Simulation summary

Fr₄AuI₃ (space group Cmmm) | r2SCAN+rVV10 | number of 5d electrons per gold atom in filled states 10 | centroid of the occupied Au 5d PDOS (E_VBM = 0) -1.06 eV | number of 5p electrons per iodine atom in filled states 5.7 | centroid of the occupied I 5p PDOS (E_VBM = 0) -0.90 eV
Bi₆TiO₈(PO₄)₂ (space group C2) | DFT-r2SCAN | single-crystal elastic constant C11 95.0 GPa | single-crystal elastic constant C12 26.0 GPa | single-crystal elastic constant C13 38.5 GPa | single-crystal elastic constant C22 153 GPa | single-crystal elastic constant C23 26.7 GPa | single-crystal elastic constant C33 133 GPa
Hf7Co3 (space group P63mc) | DFT-r2SCAN | E_f -0.2 eV atom⁻¹
Sr₂Pt₃Sn₄Ge (space group P4̄m2) | DFT-r2SCAN | absolute value of the nuclear quadrupole coupling constant of germanium 67.4 MHz | highest ν_NQR(Ge) 11.2 MHz
Rb2TlPaI8 (space group P-1) | r2SCAN+rVV10 | theoretical lowest direct bandgap 0.88 eV | theoretical energy gap including spin-orbit interaction 0.68 eV
ErAuSn (space group P6₃mc) | DFT-r2SCAN | bulk resistivity times mean free path along the axis where the product is largest 171 ×10⁻¹⁶ Ω m²
Ca₂CrVO₆ (space group P2₁/c) | r2SCAN+U | single-crystal elastic constant C46 3.5 GPa
K2CaHgCl6 (space group R3) | r2SCAN+rVV10 | me* (DOS) 0.75 m_0 | Nc at 300 K 1.6e+19 cm⁻³ | energy of the next conduction band above the lowest one 2.77 eV | mh* 2.3 m_0 | density-of-states mass md* for holes 5.4 m_0 | VB effective density of states at 300 K 3.2e+20 cm⁻³